Calculated properties

SrZrTe4 [Cmcm] was studied in r2SCAN+rVV10, where its volume-normalized absorption cross section of a small nanosphere in water (400–700 nm) equals 18 μm²/μm³ and its volume-normalized absorption cross section of a small nanosphere in water (700–1350 nm) equals 4.9 μm²/μm³.
Within r2SCAN, In₅GaBi [No. 123] is found to have a volume-normalized absorption cross section of a small nanosphere in water (400–700 nm) of 6.8 μm²/μm³ and a volume-normalized absorption cross section of a small nanosphere in water (700–1350 nm) of 1.5 μm²/μm³.
Ta₅Nb₄Ir [No. 123] was studied in r2SCAN, where its volume-normalized absorption cross section of a small nanosphere in water (400–700 nm) equals 16 μm²/μm³ and its volume-normalized absorption cross section of a small nanosphere in water (700–1350 nm) equals 3.4 μm²/μm³.
Within r2SCAN, Sc₂Cu₂Ga₃ [No. 63] is found to have a volume-normalized absorption cross section of a small nanosphere in water (400–700 nm) of 20 μm²/μm³ and a volume-normalized absorption cross section of a small nanosphere in water (700–1350 nm) of 6.3 μm²/μm³.
Within r2SCAN, Sc₃Zr₅ [No. 65] is found to have a volume-normalized absorption cross section of a small nanosphere in water (400–700 nm) of 18 μm²/μm³ and a volume-normalized absorption cross section of a small nanosphere in water (700–1350 nm) of 4.9 μm²/μm³.
IrZnIn₂ [No. 194] was studied in r2SCAN, where its volume-normalized absorption cross section of a small nanosphere in water (400–700 nm) equals 13 μm²/μm³ and its volume-normalized absorption cross section of a small nanosphere in water (700–1350 nm) equals 7.0 μm²/μm³.
Ti2Ru5SiB2 [P4/mbm] was studied in r2SCAN, where its volume-normalized absorption cross section of a small nanosphere in water (400–700 nm) equals 7.7 μm²/μm³ and its volume-normalized absorption cross section of a small nanosphere in water (700–1350 nm) equals 3.8 μm²/μm³.
Within r2SCAN, Y₂Ru₅GeSi₂ [No. 127] is found to have a volume-normalized absorption cross section of a small nanosphere in water (400–700 nm) of 9.8 μm²/μm³ and a volume-normalized absorption cross section of a small nanosphere in water (700–1350 nm) of 5.6 μm²/μm³.
Within r2SCAN, MgZrPd₂Al₂ [No. 164] is found to have a volume-normalized absorption cross section of a small nanosphere in water (400–700 nm) of 18 μm²/μm³ and a volume-normalized absorption cross section of a small nanosphere in water (700–1350 nm) of 7.9 μm²/μm³.
Within r2SCAN, ZrNiZn₅ [No. 123] is found to have a volume-normalized absorption cross section of a small nanosphere in water (400–700 nm) of 18 μm²/μm³ and a volume-normalized absorption cross section of a small nanosphere in water (700–1350 nm) of 7.4 μm²/μm³.
YPd₄ZnAl₂ [No. 166] was studied in r2SCAN, where its volume-normalized absorption cross section of a small nanosphere in water (400–700 nm) equals 32 μm²/μm³ and its volume-normalized absorption cross section of a small nanosphere in water (700–1350 nm) equals 3.1 μm²/μm³.
AgGa [No. 59] was studied in r2SCAN, where its volume-normalized absorption cross section of a small nanosphere in water (400–700 nm) equals 8.5 μm²/μm³ and its volume-normalized absorption cross section of a small nanosphere in water (700–1350 nm) equals 2.3 μm²/μm³.
Within r2SCAN, Ru₂ZrAl [No. 225] is found to have a volume-normalized absorption cross section of a small nanosphere in water (400–700 nm) of 11 μm²/μm³ and a volume-normalized absorption cross section of a small nanosphere in water (700–1350 nm) of 7.5 μm²/μm³.
Within r2SCAN, Ca₃Cu₄Si₂ [No. 12] is found to have a volume-normalized absorption cross section of a small nanosphere in water (400–700 nm) of 25 μm²/μm³ and a volume-normalized absorption cross section of a small nanosphere in water (700–1350 nm) of 6.5 μm²/μm³.
Within r2SCAN, Yb₄Mg₄Fe₃H₂₂ [No. 215] is found to have a volume-normalized absorption cross section of a small nanosphere in water (400–700 nm) of 5.5 μm²/μm³ and a volume-normalized absorption cross section of a small nanosphere in water (700–1350 nm) of 4.4 μm²/μm³.
Within r2SCAN, Ca₃Pt₈Sb [No. 160] is found to have a volume-normalized absorption cross section of a small nanosphere in water (400–700 nm) of 15 μm²/μm³ and a volume-normalized absorption cross section of a small nanosphere in water (700–1350 nm) of 5.5 μm²/μm³.
Within r2SCAN, Ni₉AlSb₂ [No. 123] is found to have a volume-normalized absorption cross section of a small nanosphere in water (400–700 nm) of 20 μm²/μm³ and a volume-normalized absorption cross section of a small nanosphere in water (700–1350 nm) of 2.9 μm²/μm³.
Within r2SCAN+rVV10, Ba₂Au₃SnSb₄ [No. 115] is found to have a volume-normalized absorption cross section of a small nanosphere in water (400–700 nm) of 15 μm²/μm³ and a volume-normalized absorption cross section of a small nanosphere in water (700–1350 nm) of 5.4 μm²/μm³.
Within r2SCAN, LaRh₂Ir [No. 166] is found to have a volume-normalized absorption cross section of a small nanosphere in water (400–700 nm) of 12 μm²/μm³ and a volume-normalized absorption cross section of a small nanosphere in water (700–1350 nm) of 3.2 μm²/μm³.
V₂MoRh₃ [No. 123] was studied in r2SCAN, where its volume-normalized absorption cross section of a small nanosphere in water (400–700 nm) equals 7.3 μm²/μm³ and its volume-normalized absorption cross section of a small nanosphere in water (700–1350 nm) equals 3.4 μm²/μm³.
CaMgIn [I4/mmm] was studied in r2SCAN, where its volume-normalized absorption cross section of a small nanosphere in water (400–700 nm) equals 25 μm²/μm³ and its volume-normalized absorption cross section of a small nanosphere in water (700–1350 nm) equals 6.0 μm²/μm³.
Within r2SCAN+rVV10, TiTeS [No. 156] is found to have a volume-normalized absorption cross section of a small nanosphere in water (400–700 nm) of 17 μm²/μm³ and a volume-normalized absorption cross section of a small nanosphere in water (700–1350 nm) of 5.2 μm²/μm³.
Within r2SCAN, Sc₅Rh₄Pt [No. 123] is found to have a volume-normalized absorption cross section of a small nanosphere in water (400–700 nm) of 24 μm²/μm³ and a volume-normalized absorption cross section of a small nanosphere in water (700–1350 nm) of 5.7 μm²/μm³.
ZrNb₂ [No. 139] was studied in r2SCAN, where its volume-normalized absorption cross section of a small nanosphere in water (400–700 nm) equals 14 μm²/μm³ and its volume-normalized absorption cross section of a small nanosphere in water (700–1350 nm) equals 4.0 μm²/μm³.